WC predicts that the (010) surface plane of MoW3 (Cmmm, orthorhombic) (6.7 Å thin film) (remark: doubtful: it includes the strain energy of another functional's geometry) has a surface energy of 3.57 J/m².